SrCaPd2O6 (#38); r2SCAN; average distance between Sr and its 8 nearest neighbours 2.529 Å
SrCa2Cu3O6 (#12); r2SCAN; average distance between Sr and its 8 nearest neighbours 2.561 Å; average distance between Ca and its 8 nearest neighbours 2.512 Å
SrPbCu4O6 (#12); r2SCAN; average distance between Sr and its 8 nearest neighbours 2.642 Å; average distance between Pb and its 8 nearest neighbours 2.674 Å